Calculated properties

formula	space group	system	theory	result
Ag<sub>2</sub>ZnSiTe<sub>3</sub>S	P1	-	PBEsol	theoretical E<sub>g</sub>^dir 0.747 eV
Sc2O3	Pbca	+2.4% biaxial strain in the (100) plane	PET-OMAD-S (machine-learned potential)	strain energy 11.70 meV per atom; ⟨σ<sub>∥</sub>⟩ (tension positive) 6.686 GPa
lanthanum fluoride selenide	P6<sub>3</sub>/mmc	biaxially strained by +1% in the (0001) plane	PBEsol	static dielectric constant 19.6
5H-VBaO<sub>3</sub>	-	-	PBEsol+DMFT	largest local d moment surviving at long times in the paramagnet 0.909 μB; largest equal-time local magnetic moment of any d shell 1.813 μB; ratio of the quasiparticle effective mass to the band mass 1.817